First-principles data

| crystal | system | functional | remark | result |
|---|---|---|---|---|
| amorphous SiO2 surface with 4.1 OH nm⁻² | etch step (*O)3Si(OH) + HCl(g) → (*O)2SiCl(OH) + *OH (HCl breaking the Si-O back bond), one Si at the site coordinated before the step to O at 1.59, 1.61, 1.64 and 1.65 Å, 1.45 nm² simulation cell | r2SCAN+rVV10 | one patch of a glass that a learned potential made; one site of one small amorphous model; the surface is metastable, as it has a lower form | Bader charge of the reacting Si atom at the transition state 3.29 e; Bader charge of the reacting O atom at the transition state -1.57 e; Bader charge of the reacting Cl atom at the transition state -0.73 e; Bader charge of the reacting H atom at the transition state 0.66 e |
| a-Si3N4 with an areal density of 4.3 per nm² for NH2 and 4.3 per nm² for NH | reaction [C6H4N3]* + MoO2Cl2 → Cl* + [C6H4N3]MoO2Cl at a full inhibitor layer of benzotriazole (bound by benzotriazole + NH2* → C6H4N3* + NH3; 3.4 per nm²), surface cell area 1.16 nm² | r2SCAN+rVV10 | an unconfirmed saddle; one patch of a glass that a learned potential made; the slab has a lower form | Bader charge of the reacting Si atom at the transition state 3.07 e; Bader charge of the reacting N atom at the transition state -0.13 e; Bader charge of the reacting Mo atom at the transition state 2.53 e; Bader charge of the reacting Cl atom at the transition state -0.72 e |